Calculated properties

bare (0001) surface of α-Al₂O₃, surface Al atom (bonded to 3 O, and to Co of the adsorbate; 0.4 Å above the adsorbate-free surface's top heavy atom) beside the adsorbed product of the step CCTBA → CO* + C11H10Co2O5* (CCTBA dissociates at its Co-C bond), adsorption density 0.73 nm⁻²
functional: r2SCAN ΔSCF on r2SCAN+rVV10 geometries
remark: its lab check passed, but had no case like this; its calibration, in a metal, may not carry over; the product may have lower forms
Al 2p3/2 binding energy (referenced to the vacuum level of the adsorbate-free surface, calibrated to one measured line): 78.17 eV

bare (110) face of GaAs, Al atom (in C2H6Al; bonded to 2 C, and to 2 As of the surface) of the adsorbed product of the step AlMe3 → AlMe2* + Me*, adsorption density 0.74 nm⁻²
functional: r2SCAN ΔSCF on r2SCAN+rVV10 geometries
remark: its lab check passed, but had no case like this; its calibration, in a metal, may not carry over; the product may have lower forms
Al 2p3/2 binding energy (referenced to the vacuum level of the adsorbate-free surface, calibrated to one measured line): 78.01 eV